With HSEsol, we obtain for orthorhombic Pb3SnIn2Fe6 (Imm2) (at 9 GPa) (remark: not the ground state; doubtful: a reported test of magnetic order or of stability may not show what is said of it) a total magnetic moment per atom of 1.29 μ_B/atom.
With BEEF-vdW, we obtain for monoclinic Cu3Ni7 (C2/m) a total magnetic moment per atom of 0.34 μ_B/atom. Experimentally, Cu0.3Ni0.7 (alloy) has a saturation moment per atom of 0.17 μB (150 K, 23.4 nm thick film, at 4.5 kOe, polarized neutron reflectometry).
Calculations on monoclinic Mn3TeO8 (P2) with r²SCAN-L yield a total magnetic moment per atom of 0.92 μ_B/atom.
Calculations on tetragonal Co8Fe (I4/mmm) (-0.8% uniaxial strain parallel to [100]) with DFT (PBEsol) yield a total magnetic moment per atom of 1.71 μ_B/atom.
Calculations on trigonal CrMgRbI6 (P312) with HLE16 yield a total magnetic moment per atom of 0.33 μ_B/atom.
Calculations on orthorhombic Cu4Ni3Ru (Cmm2) (+1.12% shear deformation between [010] and [100]) with DFT (r2SCAN) yield a total magnetic moment per atom of 0.35 μ_B/atom.
Calculations on LiNi2IO6 (R3) with DFT (r2SCAN) yield a total magnetic moment per atom of 0.00 μ_B/atom.
With DFT (PBEsol), we obtain for AlB2-type chromium diboride a total magnetic moment per atom of 0.19 μ_B/atom.
With DFT (PBEsol), we obtain for tetragonal VLuNO (P4/mmm) (+1.5% (001) biaxial strain) a total magnetic moment per atom of 0.00 μ_B/atom.
Calculations on cubic Co4NiTa (F-43m) (at the lattice parameters of TaIrCo4) with DFT (PBEsol) (remark: doubtful) yield a total magnetic moment per atom of 0.70 μ_B/atom.
With TASK, we obtain for Mn6CAs2 (P-31m) (at 10 GPa) a total magnetic moment per atom of 1.95 μ_B/atom.
With r²SCAN+rVV10, we obtain for Fe2B (I4/mcm) (+2.4% biaxial strain in the (001) plane, other dimensions held) a total magnetic moment per atom of 1.58 μ_B/atom. Experiment gives unstrained Fe2B (I4/mcm) a saturation moment per atom of 1.27 μB (0 K, absolute saturation).
Calculations on tetragonal PtAg2Ti (P4/mmm) with vdW-DF-C09 yield a total magnetic moment per atom of 0.27 μ_B/atom.
Calculations on TiFe2B4 (Immm) (on the lattice of TiIr2B4) with DFT (r2SCAN) yield a total magnetic moment per atom of 0.69 μ_B/atom.
With HISS, we obtain for C15 uranium dialuminide (+1% uniaxial strain parallel to [001]) a total magnetic moment per atom of 1.06 μ_B/atom.
With hybrid DFT (HSE06), we obtain for tetragonal nickel oxide (I4/mmm) (all spins aligned parallel) a total magnetic moment per atom of 0.99 μ_B/atom.
With MS2, we obtain for monoclinic FeCaSrN2 (C2/m) a total magnetic moment per atom of 0.00 μ_B/atom.
Calculations on Ti2NbCo3 (Amm2) (at 10 GPa) with DFT (r2SCAN) yield a total magnetic moment per atom of 0.61 μ_B/atom.
With DFT (PBEsol), we obtain for trigonal FeSb2O6 (P312) a total magnetic moment per atom of 0.47 μ_B/atom.
Calculations on monoclinic NiCs4O4 (C2/m) with DFT (PBEsol) yield a total magnetic moment per atom of 0.22 μ_B/atom.
Calculations on orthorhombic Ag5Co6Ta (Cmmm) with DFT (r2SCAN) yield a total magnetic moment per atom of 0.85 μ_B/atom.
Calculations on tetragonal iron(II) fluoride (I4/mmm) with DFT (r2SCAN) yield a total magnetic moment per atom of 0.00 μ_B/atom. Measurements on FeF2 (amorphous) find a saturation moment per atom of 1.3 μB (film, approximate; saturated at high field, below 21 K, magnetization).
Calculations on rhombohedral Ni2Rh3 (R-3m) with optB86b-vdW yield a total magnetic moment per atom of 0.23 μ_B/atom.
With DFT (r2SCAN), we obtain for orthorhombic Ir2Au3PtFe2 (Pmmm) (-1.6% (010) biaxial strain) a total magnetic moment per atom of 1.12 μ_B/atom.